When NbSnS2Se2 [P3m1] is calculated with MACE-MPA-0 (machine-learned potential) (remark: doubtful: it includes the strain energy of another functional's geometry), the ΔHf is -0.57 eV atom⁻¹. When α-SnSe [Pnma] is calculated with PET-MAD-S 1.6 (machine-learned potential) (remark: doubtful: it includes the strain energy of another functional's geometry), the ΔHf is -0.45 eV atom⁻¹. As measured, it has a formation enthalpy of -21.7 kcal/mol, or -0.471 eV/atom (298 K, hot-zone calorimetry). We ran MACE-MPA-0 (machine-learned potential) on CaMgHfGe2 [Cmmm] and found that its ΔHf is -0.47 eV atom⁻¹. We ran DFT (PBE) on SiO2 [Ima2] (remark: doubtful: it includes the strain energy of another functional's geometry) and found that its ΔHf is -2.79 eV atom⁻¹. Experimentally, SiO2 (phase not stated) has a formation enthalpy of -910 kJ/mol (298 K). When WMoO6 [P4212] is calculated with DFT (PBE) (remark: doubtful: it includes the strain energy of another functional's geometry), the ΔHf is -2.03 eV atom⁻¹. When RuCo2NiSi8 [P2/m] is calculated with SevenNet-l3i5 (machine-learned potential), the ΔHf is -0.44 eV atom⁻¹. When MnAuCoNi5 [Pmmm] is calculated with SevenNet-0 (machine-learned potential), the ΔHf is 0.06 eV atom⁻¹. We ran MACE-MPA-0 (machine-learned potential) on 19H-SiC [P3m1] and found that its ΔHf is -0.28 eV atom⁻¹. Experiment gives SiC (cubic, beta, F-43m) a formation enthalpy of -65.3 kJ/mol (298.15 K). When Al2InGaS6 [P-6m2] is calculated with r2SCAN meta-GGA, the ΔHf is -0.70 eV atom⁻¹. When CsCdF2I [Pmmm] is calculated with PET-MAD-S 1.6 (machine-learned potential), the ΔHf is -2.17 eV atom⁻¹. When SnGeS2 [Pmc2_1] is calculated with rev-vdW-DF2, the ΔHf is -0.50 eV atom⁻¹. When CdI2-type MgI2 [P-3m1] is calculated with SevenNet-0+D3(BJ) (machine-learned potential), the ΔHf is -1.38 eV atom⁻¹. In the lab, it shows a formation enthalpy of -86 kcal/mol (298 K). We ran PET-OMat-S (machine-learned potential) on Sn4Pb4C5Ge3 [P3m1] (remark: doubtful: it includes the strain energy of another functional's geometry) and found that its ΔHf is 0.90 eV atom⁻¹. We ran WC on Sc5AlN6 [P31m] (remark: doubtful: it includes the strain energy of another functional's geometry) and found that its ΔHf is -2.04 eV atom⁻¹. We ran MACE-MPA-0 (machine-learned potential) on Mn2Fe3PtNi4 [P4mm] and found that its ΔHf is -0.06 eV atom⁻¹. When WMn [Cmmm] is calculated with DFT (PBEsol), the ΔHf is 0.12 eV atom⁻¹.